Computed values

Calculations on LaYRu$_6$Si$_4$ (space group P6/mmm, hexagonal) with PBE (remark: doubtful: it includes the strain energy of another functional's geometry) yield a ΔE$_{mix}$ vs. P6/mmm YRu$_3$Si$_2$ and P6/mmm LaRu$_3$Si$_2$ of 5.980 meV atom⁻¹.